Crystal & Space group & Case & Method & Remark & Result \\
\hline
Nb$_{3}$W$_{3}$Al$_{2}$ & R32, No. 155 & - & SCAN & - & calculated bandgap 0.00 eV \\
AgMnSe2 & P-3m1 & - & optB88-vdW & - & total magnetic moment per atom 1.00 μB per atom \\
Ba$_{2}$CaB$_{2}$S$_{6}$ & C2/m, No. 12 & (100) facet, 9.9 Å thick film & MS2 & - & E$_{vac}$ − E$_{VBM}$ 4.45 eV \\
La2Ir4CuSi3 & P-4m2 & - & vdW-DF-cx & - & density of electronic states g(E) within roughly 0.4 eV on either side of the Fermi level 0.511 states/eV per atom \\
Sr2Ga3 & Fdd2 & Al substituting for Ga (10-fold site), 1 in 18 & r²SCAN & - & unit-cell parameter a 10.48 angstrom; lattice constant b 15.84 angstrom; lattice constant c 6.337 angstrom; average distance from the dopant site to its 10 nearest neighbors 3.142 angstrom; relative change in volume per atom 0.326 % \\
ScBiO$_{4}$ & Cmmm, No. 65 & - & SCAN & - & average volume per atom 12.9 Å^3/atom \\
Sc$_{2}$PtSn & - & slab model of the (110) surface, ≈9-Å-thick layer with the outermost Sc substituted by Zr, indices in the ordered crystal's lattice basis & MS-B86bl & - & WF 3.73 eV \\
BaY$_{2}$Ag$_{3}$ & P4/mmm, No. 123 & (110) facet, 7.9 Å thick film & r2SCAN+rVV10 & doubtful: it includes the strain energy of another functional's geometry & E$_{surf}$ 0.98 J/m² \\